{"formula": "BaMnOsO6", "sg": "P312", "case": "-3% biaxial strain in the (0001) plane", "xc": "SevenNet-0 (machine-learned potential)", "E(ε) − E(0) [meV/atom]": 13.57, "mean in-plane stress (negative in compression) [GPa]": -4.585}
{"formula": "Ca6MoWO12", "sg": "R-3", "case": "+1% uniaxial strain along [11-20]", "xc": "r²SCAN", "E(ε) − E(0) [meV/atom]": 0.620, "uniaxial stress σ (positive in tension) [GPa]": 1.499}
{"formula": "Fe1 Mn2 Pd6", "sg": "Fmmm", "case": "shear strain of +1.5% between the [100] and [010] directions", "xc": "MACE-MPA-0 (machine-learned potential)", "remark": "not the ground state", "E(ε) − E(0) [meV/atom]": 0.887, "shear stress σs [GPa]": 1.257}
{"formula": "Ag1 Cu1 F6", "sg": "P312", "case": "shear strain of +1.2% between the [1-100] and [0001] directions", "xc": "GGA-PBEsol", "E(ε) − E(0) [meV/atom]": 0.273, "shear stress σs [GPa]": 0.543}
{"formula": "chalcopyrite cadmium germanium diarsenide", "case": "under biaxial strain of -2.4% in the (100) plane", "xc": "r²SCAN", "E(ε) − E(0) [meV/atom]": 8.479, "mean in-plane stress (negative in compression) [GPa]": -2.244}
{"formula": "ordered Ba0.5Sr0.5Al2S4", "sg": "C222", "case": "under biaxial strain of -2% in the (100) plane", "xc": "PET-MAD-S 1.6 (machine-learned potential)", "E(ε) − E(0) [meV/atom]": 5.008, "mean in-plane stress (negative in compression) [GPa]": -1.677}
{"formula": "Co1 Ga2 Hf1", "sg": "Cmcm", "case": "+2% biaxial strain in (100), no Poisson relaxation", "xc": "PET-OMat-S (machine-learned potential)", "E(ε) − E(0) [meV/atom]": 10.42, "mean in-plane stress (negative in compression) [GPa]": 5.323}
{"formula": "ordered Hg0.2Zn0.8S0.6Se0.4", "sg": "Imm2", "case": "under biaxial strain of -2.4% in the (100) plane", "xc": "Stillinger-Weber (force field)", "E(ε) − E(0) [meV/atom]": 9.843, "mean in-plane stress (negative in compression) [GPa]": -3.033}
{"formula": "In4NAs3", "sg": "P3m1", "case": "+3% uniaxial strain along [0001]", "xc": "GFN1-xTB (tight binding)", "E(ε) − E(0) [meV/atom]": 5.271, "uniaxial stress σ (positive in tension) [GPa]": 2.073}
{"formula": "Bi2Te3 (dibismuth tritelluride)", "sg": "Fdd2", "case": "+2% biaxial strain in (100), no Poisson relaxation", "xc": "GGA-PBEsol", "E(ε) − E(0) [meV/atom]": 4.289, "mean in-plane stress (negative in compression) [GPa]": 0.955}
{"formula": "KNbS3", "sg": "Amm2", "case": "-3.6% uniaxial strain along [001], other dimensions held", "xc": "DFT-LDA", "E(ε) − E(0) [meV/atom]": 8.858, "uniaxial stress σ (positive in tension) [GPa]": -3.470}
{"formula": "Ba3 Bi4 Cu2 Mg2", "sg": "P-3m1", "case": "under biaxial strain of -1% in the (0001) plane", "xc": "vdW-DF2", "E(ε) − E(0) [meV/atom]": 1.765, "mean in-plane stress (negative in compression) [GPa]": -0.750}
{"formula": "Ga3 La2 Ni4 Zn1", "sg": "P-4m2", "case": "uniaxial strain ε = -2.4% along [110]", "xc": "r²SCAN", "remark": "doubtful", "E(ε) − E(0) [meV/atom]": -0.288}
{"formula": "Ag1 Hf1 Zr2", "sg": "P4/mmm", "case": "+2% biaxial strain in (110), no Poisson relaxation", "xc": "PET-MAD-S 1.6 (machine-learned potential)", "E(ε) − E(0) [meV/atom]": 9.983, "mean in-plane stress (negative in compression) [GPa]": 3.631}
{"formula": "InSb (indium monoantimonide)", "sg": "Cmcm", "case": "under biaxial strain of +0.5% in the (010) plane", "xc": "PET-MAD-S 1.6 (machine-learned potential)", "E(ε) − E(0) [meV/atom]": 0.354, "mean in-plane stress (negative in compression) [GPa]": 0.307}
{"formula": "Be1 Se1 Te1 Zn1", "sg": "Pmm2", "case": "under biaxial strain of -2% in the (010) plane", "xc": "MACE-MPA-0 (machine-learned potential)", "E(ε) − E(0) [meV/atom]": 7.192, "mean in-plane stress (negative in compression) [GPa]": -2.488}
{"formula": "RuInO4", "sg": "P21/c", "case": "+3% biaxial strain in the (001) plane", "xc": "GGA-PBEsol", "remark": "doubtful", "E(ε) − E(0) [meV/atom]": 15.59, "mean in-plane stress (negative in compression) [GPa]": 7.313}
{"formula": "Cd5HgS3TeSe2", "sg": "Cm", "case": "-0.8% biaxial strain in the (001) plane", "xc": "GGA-PBEsol", "E(ε) − E(0) [meV/atom]": 0.859, "mean in-plane stress (negative in compression) [GPa]": -0.526}
{"formula": "ordered AgInSe1.25S0.75", "sg": "P1", "case": "under biaxial strain of -1% in the (001) plane", "xc": "r²SCAN", "E(ε) − E(0) [meV/atom]": 1.123, "mean in-plane stress (negative in compression) [GPa]": -0.643}
{"formula": "La3Cu3Bi4", "sg": "I-43d", "case": "+2% uniaxial strain along [110]", "xc": "PET-OMAD-S (machine-learned potential)", "E(ε) − E(0) [meV/atom]": 2.491, "uniaxial stress σ (positive in tension) [GPa]": 1.608}
{"formula": "Mo", "sg": "Im-3m", "case": "-2.4% uniaxial strain along [001]", "xc": "spline MEAM (force field)", "E(ε) − E(0) [meV/atom]": 10.69, "uniaxial stress σ (positive in tension) [GPa]": -9.030}
{"formula": "Ta (elemental tantalum)", "sg": "Im-3m", "case": "under biaxial strain of +0.5% in the (111) plane", "xc": "EAM (force field)", "E(ε) − E(0) [meV/atom]": 0.911, "mean in-plane stress (negative in compression) [GPa]": 1.643}
{"formula": "β-molybdenum monoboride", "sg": "Cmcm", "case": "uniaxial strain ε = +0.8% along [010]", "xc": "r²SCAN", "E(ε) − E(0) [meV/atom]": 0.899, "uniaxial stress σ (positive in tension) [GPa]": 3.285}
{"formula": "Ag5 S4 Sb1", "sg": "C2/m", "case": "uniaxial strain ε = -2% along [100]", "xc": "r²SCAN", "E(ε) − E(0) [meV/atom]": 1.846, "uniaxial stress σ (positive in tension) [GPa]": -1.418}
{"formula": "Ga3Al2As5", "sg": "I-4m2", "case": "+1% biaxial strain in the (001) plane", "xc": "GFN1-xTB (tight binding)", "E(ε) − E(0) [meV/atom]": 1.098, "mean in-plane stress (negative in compression) [GPa]": 0.754}
{"formula": "Co1 Ir1 Rh1 V1", "sg": "Pmmm", "case": "+1.6% biaxial strain in (001), no Poisson relaxation", "xc": "PET-OMat-S (machine-learned potential)", "E(ε) − E(0) [meV/atom]": 11.52, "mean in-plane stress (negative in compression) [GPa]": 8.550}
{"formula": "C3 Si2", "sg": "Imma", "case": "+2.4% biaxial strain in (010), no Poisson relaxation", "xc": "HSE06+D3(BJ)", "E(ε) − E(0) [meV/atom]": 25.75, "mean in-plane stress (negative in compression) [GPa]": 15.49}
{"formula": "A15 Cr3Ge", "case": "under biaxial strain of -3% in the (111) plane", "xc": "GGA-PBEsol", "E(ε) − E(0) [meV/atom]": 34.62, "mean in-plane stress (negative in compression) [GPa]": -15.86}
{"formula": "gamma-lithium orthophosphate", "case": "under biaxial strain of +1% in the (010) plane", "xc": "GGA-PBEsol", "E(ε) − E(0) [meV/atom]": 0.669, "mean in-plane stress (negative in compression) [GPa]": 1.125}
{"formula": "ordered Cd0.2Zn0.8Se0.8Te0.2", "sg": "R3m", "case": "+2% biaxial strain in (0001), no Poisson relaxation", "xc": "PET-OMat-S (machine-learned potential)", "E(ε) − E(0) [meV/atom]": 6.568, "mean in-plane stress (negative in compression) [GPa]": 1.958}
{"formula": "BaAuSn3", "sg": "I4mm", "case": "-1% biaxial strain in the (001) plane", "xc": "MACE-MPA-0 (machine-learned potential)", "E(ε) − E(0) [meV/atom]": 0.787, "mean in-plane stress (negative in compression) [GPa]": -0.432}
{"formula": "Ag1 Cu2 O10 S2", "sg": "C2/m", "case": "ε = -3% along [010], all other strain components zero", "xc": "GGA-PBEsol", "E(ε) − E(0) [meV/atom]": 3.054, "uniaxial stress σ (positive in tension) [GPa]": -2.107}